Computed values

r2SCAN run on interstitial H near the interface of nitrided SiO2 on 4H-SiC(11-20), 2.1 Å into the amorphous SiO2 from interface 1, bonded to 1 N at charge +1, bonded to 1 Si at charge -1 (remark: one site in one model; its rebonding leaves an atom further out short of a bond; its depth differs with its charge; the same calculation in HSE06 missed its lab check) finished: effective correlation energy U for defect charge q = 0 = -1.67 eV